intermetallic Pt2Cu5Ni (I4/mmm, tetragonal) by PBEsol+DMFT -> largest lasting moment of a d shell in the paramagnet 0.435 μB, largest instantaneous moment of a d shell 1.025 μB, mass enhancement of the quasiparticles 1.524
ordered Mo0.5W0.5S3 (P4cc, tetragonal) by PBEsol+DMFT -> largest lasting moment of a d shell in the paramagnet 0.000 μB, largest instantaneous moment of a d shell 1.653 μB